First-principles data

When alpha-cristobalite germanium dioxide in P41212, tetragonal is calculated with r²SCAN, the elastic stiffness coefficient c44 is 46.69 GPa. We ran SevenNet-l3i5 (machine-learned potential) on rhombohedral InN4ScY2 in R-3m, rhombohedral and found that its elastic stiffness coefficient c44 is 88.45 GPa, its polycrystalline Poisson's ratio ν (Hill average) is 0.269, its longitudinal wave velocity of the polycrystalline aggregate is 7.063 km/s, its transverse wave speed cT in a polycrystalline solid is 3.972 km/s and its Debye temperature (elastic) is 552.5 K. We ran GGA-PBEsol on rhombohedral AlGaLaO6Sc in R3, rhombohedral and found that its elastic stiffness coefficient c44 is 79.88 GPa, its frequency of the highest optical mode at Γ in the computed cell is 703.0 1/cm, its mixing energy relative to LaAl2GaO6 and LaSc2GaO6 in the R3 structure is -38.47 meV per atom, its polycrystalline Poisson's ratio ν (Hill average) is 0.284, its longitudinal wave velocity of the polycrystalline aggregate is 7.181 km/s and its transverse wave speed cT in a polycrystalline solid is 3.941 km/s. When Hf3TaNb2N6 in P3m1 is calculated with MACE-MPA-0 (machine-learned potential), the elastic stiffness coefficient c44 is 157.2 GPa and the polycrystalline Poisson's ratio ν (Hill average) is 0.273. We ran PET-OMat-S (machine-learned potential) on trigonal BiNiPdSb in P3m1, trigonal and found that its elastic stiffness coefficient c44 is 39.09 GPa, its polycrystalline Poisson's ratio ν (Hill average) is 0.362, its longitudinal wave velocity of the polycrystalline aggregate is 3.547 km/s, its transverse wave speed cT in a polycrystalline solid is 1.652 km/s and its Debye temperature (elastic) is 202.8 K. When tetragonal InN3Sc2 in I4/mmm, tetragonal is calculated with MACE-MPA-0 (machine-learned potential), the elastic stiffness coefficient c44 is 131.2 GPa. We ran MACE-MPA-0+D3(BJ) (machine-learned potential) on rhombohedral Al2NP in R3m, rhombohedral and found that its elastic stiffness coefficient c44 is 52.39 GPa. When trigonal CNNbTa in P3m1, trigonal is calculated with PET-OMAD-S (machine-learned potential), the elastic stiffness coefficient c44 is 152.5 GPa, the polycrystalline Poisson's ratio ν (Hill average) is 0.263, the longitudinal wave velocity of the polycrystalline aggregate is 6.771 km/s, the transverse wave speed cT in a polycrystalline solid is 3.838 km/s and the Debye temperature (elastic) is 577.4 K.